Task: estimate the r²SCAN-L result for W3Al (P4/mmm) (cell parameters taken from Nb3Al).
Answer: theoretical band gap 0.0 eV